Within r2SCAN, the (110) surface of Cu2Ga2Se3S (C2, monoclinic) is found to have a surface energy of 0.46 J/m². Within r2SCAN+rVV10, a neutral Sb vacancy defect in double perovskite Ca2ScSbO6 is found to have a change of the net moment by a vacancy of 1 μB. Within r2SCAN+rVV10, Ag(C4H6N2S)(NO3) (P21, monoclinic) is found to have a shear modulus of 5 GPa and a Young's modulus of 13 GPa. Y8TcSi7O28 (Cm, monoclinic) was studied in revTPSS (remark: the magnetic order is undecided), where its largest atomic moment equals 0.46 μB and its magnetisation equals 0.02 T. Within HSE06, as a correction to r2SCAN, the (0001) surface of corundum-type Mg4Ta2O9 (P-3c1) is found to have an electron affinity by HSE06 of 0.43 eV and an ionisation energy by HSE06 at the most stable face of 6.47 eV. The (101) surface of La2Au5Ge3 (Ibam, orthorhombic) was studied in r2SCAN, where its surface energy equals 0.89 J/m². SrZr8Nb7C16 (P-1, triclinic) was studied in r2SCAN, where its bulk modulus equals 248 GPa. V3CSe (Cmcm, orthorhombic) was studied in r2SCAN, where its shear modulus equals 79 GPa and its Young's modulus equals 189 GPa.